Computed values

compound	symmetry	functional	remark	result
trigonal Co<sub>8</sub>Ga<sub>7</sub>Ge<sub>5</sub>	P3m1, no. 156	DFT (r2SCAN)	-	density 8.23 g/cm³; energy above competing phases 38 meV/atom; cohesive energy 3.97 eV/atom; states at Fermi level 0.57 per eV per atom
hexagonal Hf<sub>3</sub>ZrTi<sub>5</sub>	P-62m, no. 189	DFT (r2SCAN)	-	density 8.12 g/cm³; energy above competing phases 20 meV/atom; cohesive energy 5.36 eV/atom; states at Fermi level 0.62 per eV per atom
hexagonal NaMg<sub>4</sub>Al	P-6m2, no. 187	r2SCAN+rVV10	-	net magnetic moment 0.00 μB per atom
L21 MnCo<sub>2</sub>As(331) slab	-	DFT (r2SCAN)	-	surface energy 1.73 J/m²
AgHg2AlO4	P2/c	DFT-PBEsol	-	bulk modulus 52 GPa
monoclinic ZrTaVIr<sub>3</sub>Sn<sub>2</sub>Bi	Cm, no. 8	DFT (r2SCAN)	-	formation energy -0.57 eV per atom
hexagonal ScPt<sub>3</sub>	P6<sub>3</sub>/mmc, no. 194	DFT (r2SCAN)	-	bulk modulus 215 GPa
triclinic TlMg<sub>3</sub>Zn<sub>8</sub>Te<sub>12</sub>(001) slab	P1, no. 1	DFT (r2SCAN)	may be polar	surface energy 0.33 J/m²